## KMn$_{2}$O(HPO$_{4}$)(PO$_{4}$) (space group P2$_{1}$/m)
DFT-HSE06 results
size of the largest magnetic moment inside any manganese atomic sphere: 3.38 μ_B